DFT results

glassy InGaZnO4, O atom (bonded to 1 In, 1 Ga and 1 Zn; 2.87 Å from the defect) at an O vacancy (charge 0; the missing O was bonded to 2 In, 1 Ga and 1 Zn; nearest metals Ga at 1.4 Å, In at 2.0 Å, Zn at 2.5 Å, In at 2.7 Å and Zn at 3.2 Å); LAK on r2SCAN geometries (remark: such values missed their lab check; a learned potential made the glass); quadrupole coupling C_Q of ¹⁷O: 4.69 MHz